crystal; symmetry; system; functional; result; measured
Mg₆TiO₈; Fm3̄m; -; r²SCAN+rVV10; incompressibility 151 GPa; -
ZrSe₂S; P2₁/m; (001) surface plane; r²SCAN+rVV10; surface formation energy 0.18 J m-2; -
Bi₂GeO₅; Cmc2₁; -; DD-r²SCANH with spin-orbit coupling; calculated band gap E_g 4.14 eV; Bi2GeO5 (orthorhombic, Cmc21): optical gap = 3.35 eV (powder, nanostructure, from absorption edge near 370 nm, nanosheet microflowers, UV-vis diffuse reflectance)
Nb4SiTe4; Pbam; -; r²SCAN; atomic volume 28.0 Å3/atom; -
BeP2N4; R-3; -; r²SCAN; "highest principal lattice thermal conductivity (LTC) at 300 K from an r2SCAN phonon BTE calculation 124.59 W/m-K; lattice thermal conductivity enhancement on isotopic purification at 300 K (r2SCAN) 0.13 %"; -
Mg₂CoAl₈; P4/mmm; (102) surface plane, spin-paired calculation; r²SCAN; surface formation energy 1.16 J m-2; -
HgAuS; C2/m; -; evGW0; calculated band gap E_g 1.67 eV; -
MgGeTeO₆; P3̄1c; -; DD-RSH-CAM with spin-orbit coupling; calculated bandgap difference (lowest direct − fundamental, DD-RSH-CAM) 0.07 eV; -